- am-SiO2 with a surface OH concentration of 4.1 per nm², F atom (bonded to Si of the surface) of reacted BF3 (split into BF2 (on O) and F (on Si)), areal coverage of 0.69 per square nanometer: HSE06 ΔSCF on r²SCAN+rVV10 geometries (remark: its lab check passed, but had no case like this; one small patch, and a learned potential made the glass; the surface is metastable, as it has a lower form; other products may be lower) F 1s binding energy (referenced to the vacuum level of the adsorbate-free surface, calibrated to one measured line) 693.23 eV